Computed values

According to hybrid DFT (HSE06), monoclinic Ag₄SF₂ (#11) has a calculated band gap of 0.71 eV.

At the GW (G0W0@r²SCAN) level, trigonal LaInTeO₆ (#163) shows a calculated band gap of 5.40 eV.